Simulation summary

Crystal & System & Method & Remark & Result \\
\hline
reaction C2H4* → 2 CH2* on Al-terminated θ-CuAl2(001) & - & harmonic transition-state theory on optB88-vdW//rev-vdW-DF2 & the same calculation in rev-vdW-DF2 missed its lab check on barriers; the surface itself rearranges & decadic logarithm of the forward rate coefficient in s⁻¹ at 200 °C -3.9; decadic logarithm of the forward rate coefficient in s⁻¹ at 300 °C -0.9; decadic logarithm of the forward rate coefficient in s⁻¹ at 400 °C 1.2; 300 °C reverse rate constant per site at unit coverages, log10(k/s⁻¹) -7.6; log10 of the reactive uptake coefficient per gas-surface collision at T = 300 °C -7.1 \\
the reaction CH3CH(CH3)CH2C(CH3)CH3* → CH3CH(CH3)CHC(CH3)CH3* + H* on Ru(10-15) & - & harmonic transition-state theory on rev-vdW-DF2 & this method missed its lab check on barriers & decadic logarithm of the forward rate coefficient in s⁻¹ at 200 °C 13.0; decadic logarithm of the forward rate coefficient in s⁻¹ at 300 °C 13.1; decadic logarithm of the forward rate coefficient in s⁻¹ at 400 °C 13.1; 300 °C reverse rate constant per site at unit coverages, log10(k/s⁻¹) 6.0 \\
CH₃C(O)₂CHC(CH₃)O* → acac* + O* on the Ir(111) surface & acac: acetylacetonate & harmonic transition-state theory on optB88-vdW//rev-vdW-DF2 & the same calculation in rev-vdW-DF2 missed its lab check on barriers & decadic logarithm of the forward rate coefficient in s⁻¹ at 200 °C 4.2; decadic logarithm of the forward rate coefficient in s⁻¹ at 300 °C 5.7; decadic logarithm of the forward rate coefficient in s⁻¹ at 400 °C 6.7; 300 °C reverse rate constant per site at unit coverages, log10(k/s⁻¹) 3.8 \\
transfer of CH₃CH(CH₃)NC(CH₂)NCH(CH₃)CH₃ from adsorbed Ni(CH₃CH(CH₃)NC(CH₂)NCH(CH₃)CH₃) onto the Si-terminated NiSi₂(111) surface leaving Ni as an adatom & - & harmonic transition-state theory on rev-vdW-DF2 & this method missed its lab check on barriers; no saddle was found on the path & decadic logarithm of the forward rate coefficient in s⁻¹ at 200 °C 10.9; decadic logarithm of the forward rate coefficient in s⁻¹ at 300 °C 11.5; decadic logarithm of the forward rate coefficient in s⁻¹ at 400 °C 11.9; 300 °C reverse rate constant per site at unit coverages, log10(k/s⁻¹) 9.5 \\
reaction Ta((CH3)3CN)(N(CH3)2)3* + H* → Ta((CH3)3CN)(N(CH3)2)2* + HN(CH3)2* on Si-terminated TaSi2(10-12) & - & harmonic transition-state theory on rev-vdW-DF2 & this method missed its lab check on barriers; the saddle is only one stage's, and another may be higher; DFT didn't follow the whole path & log10 of the forward reaction rate per site in s⁻¹ at unit coverages and 200 °C 0.8; log10 of the forward reaction rate per site in s⁻¹ at unit coverages and 300 °C 3.1; log10 of the forward reaction rate per site in s⁻¹ at unit coverages and 400 °C 4.7; 300 °C reverse rate constant per site at unit coverages, log10(k/s⁻¹) -6.7 \\
the reaction CCHCH2CCCHCHC* → CHCCCH2CHC* + CHC* on Rh(211) & - & harmonic transition-state theory on RPBE//rev-vdW-DF2 & - & decadic logarithm of the forward rate coefficient in s⁻¹ at 200 °C 2.0; decadic logarithm of the forward rate coefficient in s⁻¹ at 300 °C 4.0; decadic logarithm of the forward rate coefficient in s⁻¹ at 400 °C 5.4; 300 °C reverse rate constant per site at unit coverages, log10(k/s⁻¹) -1.9 \\
Si₂H₆* → SiH₃SiH₂* + H* on the Si/Ti-terminated C54-TiSi₂(131) surface (lattice parameters a < b < c) & - & harmonic transition-state theory on optB88-vdW//rev-vdW-DF2 & the same calculation in rev-vdW-DF2 missed its lab check on barriers & decadic logarithm of the forward rate coefficient in s⁻¹ at 200 °C 12.7; decadic logarithm of the forward rate coefficient in s⁻¹ at 300 °C 12.8; decadic logarithm of the forward rate coefficient in s⁻¹ at 400 °C 12.8; log10 of the reactive uptake coefficient per gas-surface collision at T = 300 °C 0.0 \\
conversion of adsorbed CH₃C(CH)O and adsorbed oxygen into adsorbed CH₃C(C)O and adsorbed OH on Mo(321) & - & harmonic transition-state theory on r2SCAN+rVV10//rev-vdW-DF2 & the same calculation in rev-vdW-DF2 missed its lab check on barriers & log10 of the forward reaction rate per site in s⁻¹ at unit coverages and 200 °C 0.8; log10 of the forward reaction rate per site in s⁻¹ at unit coverages and 300 °C 2.9; log10 of the forward reaction rate per site in s⁻¹ at unit coverages and 400 °C 4.4; 300 °C reverse rate constant per site at unit coverages, log10(k/s⁻¹) 2.8 \\
the reaction CH4* → CH3* + H* on Al/Ni-terminated NiAl(110) & - & harmonic transition-state theory on RPBE//rev-vdW-DF2 & - & decadic logarithm of the forward rate coefficient in s⁻¹ at 200 °C -5.6; decadic logarithm of the forward rate coefficient in s⁻¹ at 300 °C -2.7; decadic logarithm of the forward rate coefficient in s⁻¹ at 400 °C -0.7; 300 °C reverse rate constant per site at unit coverages, log10(k/s⁻¹) 8.1; log10 of the reactive uptake coefficient per gas-surface collision at T = 300 °C -15.9 \\
the reaction Sc(CH3NC(CH3)NCH2)(Me-amd)* → Sc(Me-amd)* + CH3NC(CH3)NCH2* on Sc/Si-terminated ScSi(010) (axes c < a < b) & Me-amd: N,N'-dimethylacetamidinate & harmonic transition-state theory on rev-vdW-DF2 & this method missed its lab check on barriers; the program warned about an electronic state & decadic logarithm of the forward rate coefficient in s⁻¹ at 200 °C -9.7; decadic logarithm of the forward rate coefficient in s⁻¹ at 300 °C -5.8; decadic logarithm of the forward rate coefficient in s⁻¹ at 400 °C -3.1; 300 °C reverse rate constant per site at unit coverages, log10(k/s⁻¹) 8.5 \\
surface step AlH₃(N(CH₃)₃)* → AlH₂(N(CH₃)₃)* + H* on the Al-terminated Al₃Ta(110) surface & - & harmonic transition-state theory on r2SCAN+rVV10//rev-vdW-DF2 & the same calculation in rev-vdW-DF2 missed its lab check on barriers; the saddle is mainly another motion than the bond's breaking & decadic logarithm of the forward rate coefficient in s⁻¹ at 200 °C 9.7; decadic logarithm of the forward rate coefficient in s⁻¹ at 300 °C 10.4; decadic logarithm of the forward rate coefficient in s⁻¹ at 400 °C 10.9; log10 of the reactive uptake coefficient per gas-surface collision at T = 300 °C 0.0 \\
reaction CuI* + SiH3* → Cu* + SiH3I* on Cu(111) & - & harmonic transition-state theory on rev-vdW-DF2 & this method missed its lab check on barriers & log10 of the forward reaction rate per site in s⁻¹ at unit coverages and 200 °C 1.3; log10 of the forward reaction rate per site in s⁻¹ at unit coverages and 300 °C 3.1; log10 of the forward reaction rate per site in s⁻¹ at unit coverages and 400 °C 4.4; 300 °C reverse rate constant per site at unit coverages, log10(k/s⁻¹) 12.3 \\
dissociation of adsorbed AlCl₃F into adsorbed AlCl₃ and F on the Al/Ir-terminated IrAl(110) surface & - & harmonic transition-state theory on r2SCAN+rVV10//rev-vdW-DF2 & the same calculation in rev-vdW-DF2 missed its lab check on barriers; a lower path, on which other bonds change too, may exist; only an estimate, as no saddle converged & decadic logarithm of the forward rate coefficient in s⁻¹ at 200 °C 2.4; decadic logarithm of the forward rate coefficient in s⁻¹ at 300 °C 4.2; decadic logarithm of the forward rate coefficient in s⁻¹ at 400 °C 5.5; 300 °C reverse rate constant per site at unit coverages, log10(k/s⁻¹) 7.9 \\
SiI₄* → SiI₃* + I* on the Si-terminated CoSi₂(111) surface & - & harmonic transition-state theory on rev-vdW-DF2 & this method missed its lab check on barriers & decadic logarithm of the forward rate coefficient in s⁻¹ at 200 °C 11.2; decadic logarithm of the forward rate coefficient in s⁻¹ at 300 °C 11.5; decadic logarithm of the forward rate coefficient in s⁻¹ at 400 °C 11.8; 300 °C reverse rate constant per site at unit coverages, log10(k/s⁻¹) -2.1; log10 of the reactive uptake coefficient per gas-surface collision at T = 300 °C -0.2 \\
dissociation of SiH₂* into SiH* and H* on the Si-terminated HfSi(210) surface (lattice parameters b < c < a) & - & harmonic transition-state theory on r2SCAN+rVV10//rev-vdW-DF2 & the same calculation in rev-vdW-DF2 missed its lab check on barriers & decadic logarithm of the forward rate coefficient in s⁻¹ at 200 °C 7.4; decadic logarithm of the forward rate coefficient in s⁻¹ at 300 °C 8.5; decadic logarithm of the forward rate coefficient in s⁻¹ at 400 °C 9.2; 300 °C reverse rate constant per site at unit coverages, log10(k/s⁻¹) 11.3 \\
the reaction SiClOH* → OH* + SiCl* on Si-terminated hexagonal MoSi2(10-11) & - & harmonic transition-state theory on r2SCAN+rVV10//rev-vdW-DF2 & the same calculation in rev-vdW-DF2 missed its lab check on barriers & decadic logarithm of the forward rate coefficient in s⁻¹ at 200 °C 10.4; decadic logarithm of the forward rate coefficient in s⁻¹ at 300 °C 10.8; decadic logarithm of the forward rate coefficient in s⁻¹ at 400 °C 11.2; 300 °C reverse rate constant per site at unit coverages, log10(k/s⁻¹) 7.9 \\
dissociation of adsorbed SiH₄ into adsorbed SiH₃ and H on W(110) & - & harmonic transition-state theory on r2SCAN+rVV10//rev-vdW-DF2 & the same calculation in rev-vdW-DF2 missed its lab check on barriers; it probably has a faster way to split & decadic logarithm of the forward rate coefficient in s⁻¹ at 200 °C 12.8; decadic logarithm of the forward rate coefficient in s⁻¹ at 300 °C 12.9; decadic logarithm of the forward rate coefficient in s⁻¹ at 400 °C 12.9; 300 °C reverse rate constant per site at unit coverages, log10(k/s⁻¹) 9.3; log10 of the reactive uptake coefficient per gas-surface collision at T = 300 °C 0.0 \\
dissociation of adsorbed Ti(NH₃)I₄ into adsorbed Ti(NH₃)I₃ and I on the N/Ti-terminated TiN(100) surface & - & harmonic transition-state theory on RPBE//rev-vdW-DF2 & - & decadic logarithm of the forward rate coefficient in s⁻¹ at 200 °C 7.6; decadic logarithm of the forward rate coefficient in s⁻¹ at 300 °C 8.5; decadic logarithm of the forward rate coefficient in s⁻¹ at 400 °C 9.0; 300 °C reverse rate constant per site at unit coverages, log10(k/s⁻¹) 9.3 \\
SiFCH₃* decomposition to CH₃* + SiF* on an Si-terminated PtSi(011) slab with axes labelled so that b < a < c & - & harmonic transition-state theory on rev-vdW-DF2 & this method missed its lab check on barriers & decadic logarithm of the forward rate coefficient in s⁻¹ at 200 °C 1.3; decadic logarithm of the forward rate coefficient in s⁻¹ at 300 °C 3.2; decadic logarithm of the forward rate coefficient in s⁻¹ at 400 °C 4.6; 300 °C reverse rate constant per site at unit coverages, log10(k/s⁻¹) -1.2 \\
reaction Ni(acac)* → Ni(CH3C(O)CHC(CH2)O)* + H* on Ni/Si-terminated NiSi(010) (axes b < a < c) & acac: acetylacetonate & harmonic transition-state theory on rev-vdW-DF2 & this method missed its lab check on barriers & decadic logarithm of the forward rate coefficient in s⁻¹ at 200 °C 6.3; decadic logarithm of the forward rate coefficient in s⁻¹ at 300 °C 7.7; decadic logarithm of the forward rate coefficient in s⁻¹ at 400 °C 8.6; 300 °C reverse rate constant per site at unit coverages, log10(k/s⁻¹) 2.6 \\
conversion of adsorbed CHCHC(CHC)CHCH and adsorbed oxygen into adsorbed CHCHC(CHC)CHC and adsorbed OH on Ni(111) & - & harmonic transition-state theory on r2SCAN+rVV10//rev-vdW-DF2 & the same calculation in rev-vdW-DF2 missed its lab check on barriers & log10 of the forward reaction rate per site in s⁻¹ at unit coverages and 200 °C 1.0; log10 of the forward reaction rate per site in s⁻¹ at unit coverages and 300 °C 3.2; log10 of the forward reaction rate per site in s⁻¹ at unit coverages and 400 °C 4.7; 300 °C reverse rate constant per site at unit coverages, log10(k/s⁻¹) 3.7 \\
elementary step cyclo[CH(SiH₂)CHCHCHCH]_ads → cyclo[CH(SiH)CHCHCHCH]_ads + H_ads at the Si-terminated NbSi₂(10-12) surface & - & harmonic transition-state theory on optB88-vdW//rev-vdW-DF2 & the same calculation in rev-vdW-DF2 missed its lab check on barriers & decadic logarithm of the forward rate coefficient in s⁻¹ at 200 °C 5.1; decadic logarithm of the forward rate coefficient in s⁻¹ at 300 °C 6.6; decadic logarithm of the forward rate coefficient in s⁻¹ at 400 °C 7.6; 300 °C reverse rate constant per site at unit coverages, log10(k/s⁻¹) 6.7 \\
reaction SiCl2I2* → SiCl2I* + I* on Si-terminated ZrSi2(021) (axes c < a < b) & - & harmonic transition-state theory on RPBE//rev-vdW-DF2 & the saddle is mainly another motion than the bond's breaking; the reactant is unbound in this method, so this means little & decadic logarithm of the forward rate coefficient in s⁻¹ at 200 °C 13.0; decadic logarithm of the forward rate coefficient in s⁻¹ at 300 °C 13.1; decadic logarithm of the forward rate coefficient in s⁻¹ at 400 °C 13.1 \\
CHOH* → COH* + H* on the Si-terminated Mo₃Si(110) surface & - & harmonic transition-state theory on RPBE//rev-vdW-DF2 & - & decadic logarithm of the forward rate coefficient in s⁻¹ at 200 °C 7.7; decadic logarithm of the forward rate coefficient in s⁻¹ at 300 °C 8.8; decadic logarithm of the forward rate coefficient in s⁻¹ at 400 °C 9.6; 300 °C reverse rate constant per site at unit coverages, log10(k/s⁻¹) 10.8 \\
the reaction SiFI3* → SiFI2* + I* on Ru/Si-terminated CsCl-type RuSi(110) & - & harmonic transition-state theory on rev-vdW-DF2 & this method missed its lab check on barriers; the saddle is mainly another motion than the bond's breaking & decadic logarithm of the forward rate coefficient in s⁻¹ at 200 °C 12.1; decadic logarithm of the forward rate coefficient in s⁻¹ at 300 °C 12.2; decadic logarithm of the forward rate coefficient in s⁻¹ at 400 °C 12.3; 300 °C reverse rate constant per site at unit coverages, log10(k/s⁻¹) -5.8; log10 of the reactive uptake coefficient per gas-surface collision at T = 300 °C 0.0 \\
AlClF* → AlCl* + F* on the Al-terminated RuAl(100) surface & - & harmonic transition-state theory on optB88-vdW//rev-vdW-DF2 & the same calculation in rev-vdW-DF2 missed its lab check on barriers & decadic logarithm of the forward rate coefficient in s⁻¹ at 200 °C 6.9; decadic logarithm of the forward rate coefficient in s⁻¹ at 300 °C 8.0; decadic logarithm of the forward rate coefficient in s⁻¹ at 400 °C 8.8; 300 °C reverse rate constant per site at unit coverages, log10(k/s⁻¹) 10.6 \\
conversion of H₂O* and O* into 2 OH* on RhAl(110) terminated by both aluminum and rhodium & - & harmonic transition-state theory on rev-vdW-DF2 & this method missed its lab check on barriers & log10 of the forward reaction rate per site in s⁻¹ at unit coverages and 200 °C 9.6; log10 of the forward reaction rate per site in s⁻¹ at unit coverages and 300 °C 10.0; log10 of the forward reaction rate per site in s⁻¹ at unit coverages and 400 °C 10.2; 300 °C reverse rate constant per site at unit coverages, log10(k/s⁻¹) 8.1 \\
C₂H₆* dissociation to 2 CH₃* on the Al termination of Al₃Ti(110) & - & harmonic transition-state theory on RPBE//rev-vdW-DF2 & - & decadic logarithm of the forward rate coefficient in s⁻¹ at 200 °C -17.9; decadic logarithm of the forward rate coefficient in s⁻¹ at 300 °C -12.7; decadic logarithm of the forward rate coefficient in s⁻¹ at 400 °C -9.1; 300 °C reverse rate constant per site at unit coverages, log10(k/s⁻¹) -8.6; log10 of the reactive uptake coefficient per gas-surface collision at T = 300 °C -27.3 \\
reaction of adsorbed MoO(NH₂)(OH) with adsorbed H to produce adsorbed MoO(NH₂) and H₂O on the Mo/N-terminated (001) surface of β-Mo₂N & - & harmonic transition-state theory on r2SCAN+rVV10//rev-vdW-DF2 & the same calculation in rev-vdW-DF2 missed its lab check on barriers; the saddle is only one stage's, and another may be higher; a much lower path may exist; DFT didn't follow the whole path & log10 of the forward reaction rate per site in s⁻¹ at unit coverages and 200 °C -7.2; log10 of the forward reaction rate per site in s⁻¹ at unit coverages and 300 °C -3.7; log10 of the forward reaction rate per site in s⁻¹ at unit coverages and 400 °C -1.3; 300 °C reverse rate constant per site at unit coverages, log10(k/s⁻¹) 3.2 \\
*Co(C₂H₄) → *Co + *C₂H₄ on Co(0001) & - & harmonic transition-state theory on r2SCAN+rVV10//rev-vdW-DF2 & the same calculation in rev-vdW-DF2 missed its lab check on barriers; the saddle has no imaginary mode on a rigid slab & decadic logarithm of the forward rate coefficient in s⁻¹ at 200 °C 8.7; decadic logarithm of the forward rate coefficient in s⁻¹ at 300 °C 9.1; decadic logarithm of the forward rate coefficient in s⁻¹ at 400 °C 9.4; 300 °C reverse rate constant per site at unit coverages, log10(k/s⁻¹) 10.2 \\